DFT results

Pd8In2Te (P4/mmm) / r2SCAN / average interband ε₂ between 800 and 2500 nm: 55
Th2PuO6 (P-3m1) / r2SCAN shifted to the HSE06 gap / absorption threshold for vertical transitions at α = 1 μm⁻¹: 3.30 eV / computed absorption edge offset above Eg: 0.26 eV / absorption threshold for vertical transitions at α = 10 μm⁻¹: 3.75 eV / optical absorption coefficient for vertical transitions at a wavelength of 589 nm: 0.00 per μm / theoretical maximum power conversion efficiency of a 0.5 μm thick solar cell from direct absorption: 1.3 %
monoclinic Cu2NiO2 (C2/c, no. 15) / r2SCAN shifted to the HSE06 gap / computed absorption edge offset above Eg: 0.12 eV / absorption threshold for vertical transitions at α = 10 μm⁻¹: 2.14 eV / theoretical maximum power conversion efficiency of a 0.5 μm thick solar cell from direct absorption: 21.1 %
trigonal NaLi2AcAs2 (P-3m1, no. 164) / r2SCAN / hole effective mass in the ab plane: 1.3 m_e / effective mass of holes in the c direction: 0.24 m_e
AgSeF6 (P312) / r2SCAN / C11: 37.0 GPa / C12: 21.8 GPa / C13: 30.8 GPa / C33: 56.4 GPa / C44: 11.8 GPa / C15: 6.2 GPa
monoclinic Ce2PtP2O (C2/m, no. 12) / r2SCAN / Ce 5d PDOS per atom integrated over occupied states: 1.8 / occupied Ce 5d band centre relative to EF: -3.57 eV / Ce 4f PDOS per atom integrated over occupied states: 1.1 / occupied Ce 4f band centre relative to EF: -0.62 eV / Pt 5d PDOS per atom integrated over occupied states: 8.9 / occupied Pt 5d band centre relative to EF: -3.82 eV
monoclinic Ca2Pt2Sb (C2/c, no. 15) / r2SCAN / interband contribution to ε2 at 3 eV: 11 / interband contribution to ε2 at 5 eV: 7.5
aragonite-type europium(II) carbonate / r2SCAN / compression modulus: 66 GPa